Computed values

Q: What does DFT-HSE06 give for C_N-Mg_Al in aluminum nitride (remark: C_N–Mg_Al(+4) can rearrange into a lower defect; C_N–Mg_Al(+4) may not be converged)?
A: The metastable transition level above valence band (+4/+3) is 1.05 eV and the metastable transition level below conduction band (+4/+3) is 4.54 eV.

Q: What does DFT-r2SCAN give for La_Hf-Mg_Hf in m-hafnium oxide (remark: the host may rearrange around La_Hf–Mg_Hf(-1))?
A: The metastable transition level above valence band (-1/-2) is 0.97 eV.

Q: What does DFT-r2SCAN give for N_C-O_i in 4H-silicon carbide?
A: The metastable transition level above valence band (+1/0) is 2.20 eV and the metastable transition level above valence band (0/-1) is 0.63 eV.

Q: What does DFT-r2SCAN give for F_i-F_i in monoclinic zirconia in P21/c, monoclinic?
A: The metastable transition level above valence band (-1/-2) is 0.85 eV.

Task: estimate the DFT-HSE06 result for Cl on O's site next to Ge on Ga's site in beta-Ga2O3 in C2/m.
Answer: metastable transition level above valence band (+2/+1) 4.01 eV, metastable transition level below conduction band (+2/+1) 0.18 eV, metastable transition level above valence band (+1/0) 3.65 eV and metastable transition level below conduction band (+1/0) 0.53 eV

Task: estimate the DFT-HSE06 result for Cl_O-H_i in sapphire (alumina).
Answer: metastable transition level above valence band (+2/+1) 6.31 eV, metastable transition level below conduction band (+2/+1) 1.79 eV, metastable transition level above valence band (+1/0) 4.10 eV and metastable transition level below conduction band (+1/0) 4.01 eV

Q: What does DFT-HSE06 give for C_O-N_O in α-quartz silica in P3221, trigonal (remark: C_O–N_O(-3) may not be converged)?
A: The metastable transition level above valence band (-2/-3) is 6.22 eV and the metastable transition level below conduction band (-2/-3) is 1.56 eV.

Q: What does DFT-r2SCAN give for F_O-Y_Ge in quartz-type germanium dioxide?
A: The metastable transition level above valence band (-1/-2) is 3.61 eV.